Calculated properties

α-cristobalite SiO₂(101) slab bearing 4.9 single silanols (≡Si-OH) per square nanometer of surface, band of the rock of CH3 bonded to Si (the 3rd highest in wavenumber of 3 such; one mode per cell) at the reacting site before the step O-SiMe3* + Al2Me6 → O-Al2Me5* + SiMe4 (earlier: SiMe3(NMe2) binds at O-H and loses NMe2 as HNMe2), cell covering 1.6 square nanometres by DFT (PBEsol) (remark: such values missed their lab check in r2SCAN+rVV10) → band position (harmonic approximation) 641 cm^-1
adsorbed SiH₄ reacting with adsorbed Cl to give adsorbed SiH₃ plus adsorbed HCl on the Si-terminated (101̄2) surface of TaSi₂ precovered with 9.2 Cl per nm², 1.53 nm² of surface per periodic cell by rev-vdW-DF2 (remark: this method missed its lab check on clean surfaces' barriers; the layer has a lower arrangement that the search missed; the barrier may be too high, as the path starts above the reactants' lowest state; the surface itself rearranges; the layer rearranges into a higher form than its reference, and a lower one may exist; may include a further rebuilding of the surface; the layer is metastable; only an estimate, as no saddle converged; it binds differently on the clean surface; the clean surface's value is doubtful) → change in apparent activation energy relative to the clean surface, both measured from the gas phase 3.68 eV